DFT results

| Compound | Symmetry | System | measured | Theory | Result |
|---|---|---|---|---|---|
| PtTi | P4/nmm, no. 129 | non-spin-polarized | - | r²SCAN | mass per unit volume 12.49 g/cm³; crystal binding energy relative to isolated atoms 6.02 eV per atom; DOS at the Fermi level 1.053 per eV per atom |
| SrMg2Sb2 | P-3m1 | - | density = 4.2 g/cm³ (Al2CaSi2 type, X-ray density) | r²SCAN+rVV10 | mass per unit volume 4.20 g/cm³; energy relative to the most stable decomposition products -121 meV per atom; crystal binding energy relative to isolated atoms 3.17 eV per atom |
| Rh4RuHf3 | Pbam, no. 55 | - | - | GGA-PBEsol | mass per unit volume 13.76 g/cm³; energy relative to the most stable decomposition products 27 meV per atom; DOS at the Fermi level 0.55 per eV per atom |
| Pd3CaO4 | Pm-3n, no. 223 | - | - | r²SCAN | mass per unit volume 7.35 g/cm³; energy relative to the most stable decomposition products -104 meV per atom; crystal binding energy relative to isolated atoms 4.57 eV per atom; DOS at the Fermi level 0.13 per eV per atom |